With optB88-vdW//rev-vdW-DF2, we obtain for Ni(tmeda)Cl2(ads) + Al(ads) → Ni(tmeda)Cl(ads) + AlCl(ads) on Ni(111) (tmeda: tetramethylethylenediamine) (remark: the same calculation in rev-vdW-DF2 missed its lab check; no saddle was found on the path; further bonds break past the saddle) an energy barrier of the proposed pathway from the isolated adsorbed reactants of 0.05 eV. With rev-vdW-DF2, we obtain for the reaction CuI* + H* → Cu* + HI* on Al/Cu-terminated η2-CuAl(001) (axes b < c < a) (remark: this method missed its lab check; no saddle, and the path may rise further) an energy barrier of the proposed pathway from the isolated adsorbed reactants of 2.08 eV. Calculations on RuCl2(CO)3* + Al* → RuCl(CO)3* + AlCl* on Al-terminated RuAl(100) with an Al precoverage of 14.9 per nm² (lateral cell area: 1.61 nm²) with r²SCAN+rVV10//rev-vdW-DF2 (remark: the same calculation in rev-vdW-DF2 missed its lab check on clean surfaces' barriers; the surface itself rearranges; it may split as it lands; the layer is metastable; no saddle was found on the path) yield an energy barrier of the proposed pathway from the isolated adsorbed reactants of 0.36 eV.